RPA@PBEsol run on HfMnIrRh in F-43m (remark: doubtful: it includes the strain energy of another functional's geometry) finished: energy of formation = -0.75 eV per atom
DFT (LDA) run on SrGeH6 in R-3m (remark: doubtful: it includes the strain energy of another functional's geometry) finished: energy of formation = -0.17 eV per atom
WC run on NbSiC2 in P3m1 (remark: doubtful: it includes the strain energy of another functional's geometry) finished: energy of formation = 0.03 eV per atom
DFT (r2SCAN) run on Ag2PbSSe2 in Cmc21 finished: energy of formation = -0.17 eV per atom